Simulation summary

Fe₃VNb₂ (P6₃/mmc, No. 194); r²SCAN; volume 13.9 Å³/atom
ordered Hg₀.₅Zn₀.₅S (Pna2₁, No. 33); r²SCAN; mean Bader charge (Hg) 0.61 e; mean Bader charge (Zn) 0.97 e; mean Bader charge (S) -0.79 e
Hf₆N (P3̄1m, No. 162); r²SCAN; wavelength (dip in reflectance) 620 nm; reflectance (dip in reflectance) 49 %
indium metal (Cmce, No. 64); r²SCAN; interband ε2 (3 eV) 13; interband ε2 (5 eV) 2.5
FeNi9Ge2 (P4/mmm); r²SCAN; absorption of a small sphere in water (400 to 700 nm) 15 μm²/μm³; absorption of a small sphere in water (700 to 1350 nm) 2.6 μm²/μm³
Zn₂NiLa (R3m, No. 160); r²SCAN; field gradient Vzz (La) -3.60 ×10²¹ V/m²; field gradient's asymmetry (La) 0.00; quadrupole coupling size (La) 18.0 MHz; highest NQR line (La) 3.85 MHz; field gradient Vzz (Ni) 8.75 ×10²¹ V/m²; field gradient's asymmetry (Ni) 0.00
Ba₂(C₂O₄)₂·7H₂O (C2/c, No. 15); r2SCAN+rVV10; nearest neighbours (H–O) 0.97 Å; nearest neighbours (C–O) 1.25 Å; nearest neighbours (Ba–O) 2.79 Å
Ga₃Ba₄Si₂₀ (Pm3̄n, No. 223); r²SCAN; states at the Fermi level per eV per atom of its element (Ba 5d) 0.99; states at the Fermi level per eV per atom of its element (Ga 4s) 0.066; states at the Fermi level per eV per atom of its element (Ga 4p) 0.28; states at the Fermi level per eV per atom of its element (Si 3p) 0.42